DFT results

Q: What does hybrid DFT (HSE06) give for C<sub>6</sub>H<sub>5</sub>N<sub>5</sub> (Cc, #9)?
A: The calculated least direct gap is 4.21 eV and the calculated band gap with spin-orbit coupling is 4.12 eV.

Q: What does hybrid DFT (HSE06) give for KNaUF<sub>6</sub> (P-3, #147)?
A: The calculated least direct gap is 3.70 eV.